{"formula": "V2MnPd9", "sg": "P4/mmm", "xc": "PBEsol", "N(E) within ~0.4 eV of EF [states/eV per atom]": 0.862, "spin polarization near EF [%]": 45.73, "isotropic shear modulus μ (Hill approximation) [GPa]": 92.03, "E_Hill [GPa]": 239.9, "single-crystal elastic constant C11 [GPa]": 284.7, "single-crystal elastic constant C12 [GPa]": 165.1}
{"formula": "Y3ScGa2Se6", "sg": "Cm", "case": "+0.8% biaxial strain in the (100) plane", "xc": "r²SCAN+SOC", "N(E) within ~0.4 eV of EF [states/eV per atom]": 0.465}